Simulation summary

| Formula | Space group | System | Theory | Remark | Result |
|---|---|---|---|---|---|
| unsupported 6-cation-layer Hf₀.₅Zr₀.₅O₂ (1̄11) slab cleaved from the monoclinic P21/c phase | - | Hf/Zr alternating planes, 2×1 cell, bare surfaces, 2 La_Hf and 1 V_O per 88 Å² cell, dopants in the central layers | PBEsol on r2SCAN+rVV10 geometries | not checked against measurements | La doping energy ΔE with uptake of La₂O₃ (hexagonal) and release of HfO₂ (monoclinic) 0.979 eV per La; magnitude of the dopant-induced change in the vacuum potential step across the slab 0.30 eV |
| Ru | Fm-3m | in uniaxial strain normal to (100), lateral lattice held | r²SCAN | run without spin, though a magnetic state lies lower at the highest stress; past the first instability in r2SCAN | stored elastic energy at 27% elongation 910.3 meV atom⁻¹; stored elastic energy at 30% elongation 1053.4 meV atom⁻¹; stored elastic energy at 33% elongation 1193.1 meV atom⁻¹ |
| α-cristobalite SiO2(101) with 4.9 single silanols per nm² | - | band of the symmetric C-H stretch of CH3 bonded to Si (3 modes per cell) at the reacting site before the step O-SiMe3* + AlMe3 → O-AlMe2* + SiMe4 (earlier: SiMe3(NMe2) binds at O-H and loses NMe2 as HNMe2), 1.6 nm² cell | r2SCAN+rVV10 | not checked against measurements | per-cell infrared absorption intensity for light polarized normal to the surface 2.1 km/mol |
| initially clean buckled-dimer Si(100)-p(2×2) with 13.5 F atoms added per nm² | - | one impact of a neutral 25 eV Ne atom, normal impact, in-plane distance from the aim point 0.72 Å for F (height 1.0 Å) and 1.81 Å for Si (depth 0.2 Å), sample at 0 K, depths referenced to the topmost host atom, negative outward | r2SCAN molecular dynamics | one trajectory, not a mean | potential energy change at 188.3 fs 10.99 eV; potential energy change at 482.3 fs 6.62 eV |
| solid Fe(C9H15O2)3 (C9H15O2 has SMILES CCCCC(C(C)=O)=C(C)[O-]) | - | molecular solid, P1̄, 2 f.u. per primitive cell, assumed isostructural with the cobalt analogue | rev-vdW-DF2 | this method missed its lab check on differences between like compounds; this functional's sublimation energies depend on the pseudopotentials | static-lattice sublimation energy 195.1 kJ mol⁻¹; sublimation enthalpy at 298 K, estimated as the static lattice energy magnitude minus 2RT 190.1 kJ mol⁻¹; intermolecular cohesive energy (molecules fixed in their crystal conformation) 221.4 kJ mol⁻¹; energy of the gas-phase optimised molecule relative to the isolated molecule in its crystal conformation -26.3 kJ mol⁻¹ |
| tantalum mononitride | Fm3̄m, #225 | self-supporting film (orientation (100), thickness 0.22 nm), 1 monolayer | PBEsol on rescaled r2SCAN geometries | - | electronic density of states at the Fermi energy, N(E_F) 0.832 states/(eV atom) |
| V_O–Cl complex near the m-HfO₂(001)/a-SiO₂ interface | - | at a depth of 0.7 Å in monoclinic HfO₂ from interface 1 | HSE | one site in one model; this method missed its lab check | defect level (0/-1) measured from the valence band edge of monoclinic HfO₂ 5.41 eV |
| cubic gallium(III) arsenide | - | substitutional zirconium on the gallium site, charge 0, spin 1/2, about D2 symmetry, nucleus: As with 3 Ga at 2.44 to 2.45 Å and 1 Zr at 2.61 Å, 2.61 Å from the atom with the most spin, mean of 4 alike | r2SCAN on HSE06 geometries | another electronic state than HSE06's; the isotropic part lacks core polarization; in a test radical the isotropic part was over 25% off the all-electron value | isotropic hyperfine coupling to arsenic-75 -36.3 MHz; ⁷⁵As anisotropic hyperfine constant b (A∥ = a + 2b) -2.46 MHz |
| a bilayer of GaSe-type In2SSe (S-In-In-Se from the bottom) on GaSe-type In2SSe (Se-In-In-S from the bottom) in AbbA BaaB stacking | - | sites lettered from the bottom, anions in capitals | HSE06 on r2SCAN+rVV10 geometries | not checked against measurements | VB maximum position w.r.t. the vacuum above the slab (at 0.11 of the Γ→K segment) -6.346 eV; layer-resolved VBM weight (layer 1, numbered bottom to top) 50 %; layer-resolved VBM weight (layer 2, numbered bottom to top) 50 %; Γ-valley conduction band edge E_c relative to the vacuum level on the upper side -4.225 eV; proportion of the conduction-band-edge state localised in layer 1 from the bottom 50 %; proportion of the conduction-band-edge state localised in layer 2 from the bottom 50 % |
| amorphous In-Ga-Zn oxide (In:Ga:Zn = 4:1:1) | - | In atom (neighbours O at 2.13, 2.15, 2.16, 2.16 and 2.22 Å; H at 2.01 Å; nearest metal In at 3.19 Å; 2.01 Å from the defect) at an O vacancy holding one H (charge -1; as H on metal; the missing O was bonded to 3 In; nearest metals In at 2.0 Å, In at 2.1 Å, In at 2.3 Å, In at 3.1 Å and In at 3.3 Å) | HSE06 on r2SCAN geometries | such values missed their lab check, which had only other elements; a learned potential made the glass; metals trap two of the electrons, and in HSE06 such forms are almost never as stable as charge +1; includes a lasting rearrangement of the glass | ¹¹⁵In quadrupolar coupling constant C_Q -97 MHz; EFG asymmetry parameter η 0.64 |
| Al3Zr | I4/mmm | interstitial N next to a vacancy of Zr, D023 structure | r2SCAN + defect scattering theory | not checked against measurements; another form has nearly the same energy | direction-averaged residual resistivity per atomic percent in the dilute limit 46.5 μΩ cm per at.%; specific residual resistivity along the a axis (dilute limit) 34.6 μΩ cm per at.%; out-of-plane (c-axis) residual resistivity per at.%, dilute limit 70.5 μΩ cm per at.% |
| polar orthorhombic hafnium dioxide | Pca2₁, #29 | yttrium-lanthanum pair (Y_Hf–La_Hf), charge -1, spin 1/2, about C1 symmetry, nucleus: Y with 7 O at 2.14 to 2.40 Å, part of the defect, 2.23 Å from the atom with the most spin | PBEsol on HSE06 geometries | this charge is never the stable one; the electron may be partly the host's own | net spin within the atom's Voronoi cell -0.003 electrons |